First-principles data

Formula & Symmetry & Functional & Result \\
\hline
NaLuS$_2$ & No. 166 & r2SCAN meta-GGA & density 5.04 g/cm3; ΔE vs. competing phases -175 meV/atom; atomization energy per atom 4.93 eV per atom \\
CaAu$_2$O$_4$ & No. 88 & r2SCAN meta-GGA & bulk modulus B 114 GPa \\
C14 CrBe$_2$ & - & GGA-PBE & total magnetic moment per atom 0.00 μB per atom \\
Li$_2$HfI$_6$ & No. 146 & HSE06 hybrid DFT & calculated smallest direct gap 2.99 eV \\